Calculated properties

| compound | space group | system | functional | semilocal electron affinity χ = E_vac − EC [eV] | ionisation potential from a semi-local functional [eV] |
|---|---|---|---|---|---|
| tetragonal Pb2OF2 | #137 | (110) surface | r2SCAN | 3.05 | 6.44 |